HgZn5Si6As12 (I-4) | r2SCANh | average volume per atom: 22 Å³ per atom
silver astatide (F-43m, cubic) | r2SCAN+rVV10 | average volume per atom: 38 Å³ per atom